Calculations on a W-for-Hf substitution paired with a Si-for-Hf substitution in ordered Hf0.5Zr0.5O2 [Pc, monoclinic] (polar orthorhombic phase, Hf and Zr in alternate (001) planes, charge 0, spin 1, about C1 symmetry, nucleus: W with 7 O at 1.97 to 2.37 Å, part of the defect and with the most spin) with DFT-HSE06 (remark: transition-metal guests' couplings missed their lab check; much of the isotropic part may be the PAW potential's error; the PAW potential made test molecules' isotropic parts too large; the orbital term is left out, and may be large; the isotropic part lacks core polarization; in a test radical the isotropic part was over 25% off the all-electron value) yield a ¹⁸³W Fermi contact coupling a_iso of -176 MHz. With PBEsol on HSE06 geometries, we obtain for the O self-interstitial paired with a W-for-Hf substitution in monoclinic HfO2 (charge +1, spin 1/2, about C1 symmetry, nucleus: W with 7 O at 1.87 to 2.29 Å, part of the defect, 3.72 Å from the atom with the most spin) (remark: transition-metal guests' couplings missed their lab check; this charge is never the stable one; the PAW potential made test molecules' isotropic parts too large; the isotropic part lacks core polarization) a ¹⁸³W Fermi contact coupling a_iso of -1.19 MHz.